{"compound": "amorphous oxide of In and Zn in the atomic ratio 1:1", "system": "O atom (neighbours Zn at 1.96 Å (which has 4 O), Zn at 2.02 Å (4 O), In at 2.26 Å (5 O), In at 2.27 Å (6 O); 2.52 Å from the defect) at an O vacancy (charge +2; the missing O was bonded to 2 In and 1 Zn; nearest metals In at 2.1 Å, Zn at 2.2 Å, In at 2.3 Å, Zn at 2.9 Å and In at 2.9 Å)", "method": "r2SCAN with a full core hole", "remark": "such values missed their lab check; a learned potential made the glass", "shift of the onset of the O K-edge absorption (relative to the same atom without the defect) [eV]": -0.27, "shift of the centroid of the O K-edge absorption (relative to the same atom without the defect) [eV]": -0.16}
{"compound": "dissociation of adsorbed CH3CH2CH3 into adsorbed CH3CH2CH2 and H on Ru(10-11)", "method": "RPBE//rev-vdW-DF2", "remark": "the reactant is unbound in this method, so this means little", "activation barrier from the adsorbed reactant [eV]": 0.76}